{"compound": "NiAs-type MoN", "space_group": "P63/mmc", "system": "(10-10) surface, 7.5 Å film", "method": "MACE-MPA-0 (machine-learned potential)", "surface formation energy [J/m²]": 0.89}